Computed values

| Crystal | Symmetry | System | Theory | Remark | Electron band mass [m₀] |
|---|---|---|---|---|---|
| Sn2S3Se | Cm | freestanding sheet, 2L | PBEsol+D3 | doubtful | 0.36 |